Calculated properties

Formula & Space group & Functional & Result \\
\hline
triclinic NaTbP2S6 & P-1, No. 2 & DFT-r2SCAN & avg. Bader vol. (Na) 10.3 Å^3; avg. Bader vol. (Tb) 16.3 Å^3; avg. Bader vol. (P) 10.6 Å^3; avg. Bader vol. (S) 30.0 Å^3 \\
monoclinic Na2Te2O5 & C2/c, No. 15 & DFT-r2SCAN & avg. Bader vol. (Na) 8.6 Å^3; avg. Bader vol. (Te) 19.1 Å^3; avg. Bader vol. (O) 16.3 Å^3 \\